With HSE06, we obtain for B_{i} in SrB2S4 (space group #14) a transition level (+3/+1) above E_v of 0.71 eV, a transition level (+3/+1) below E_c of 3.11 eV, a double acceptor level (−1/−2) above E_v of 3.63 eV and a double acceptor level (−1/−2) below E_c of 0.19 eV. With HSE06, we obtain for Cu on Sn's site in Cu2HgSnS4 (space group I-42m) a double acceptor level (−1/−2) above E_v of 0.46 eV and a double acceptor level (−1/−2) below E_c of 0.23 eV.